{"formula": "monoclinic HfO₂", "case": "Cuᵢ-Lu_Hf complex, charge -1, spin 1/2, about C1 symmetry, nucleus: Cu with 4 O at 1.96 to 2.34 Å, 3 Hf at 2.59 to 2.74 Å and 1 Lu at 2.64 Å, part of the defect and with the most spin", "xc": "HSE06", "remark": "not checked against measurements; this charge is never the stable one", "⁶³Cu NQCC (eQV_zz/h) [MHz]": -43.3, "asymmetry parameter η": 0.39}